Simulation summary

| compound | symmetry | case | functional | remark | defect formation energy [eV] |
|---|---|---|---|---|---|
| Ta2WRu9 | P4/mmm | V(Ru)[0] (site 1 of 4), pure-element reservoirs, 48-atom supercell | GAM | doubtful: it includes the strain energy of another functional's geometry | 3.63 |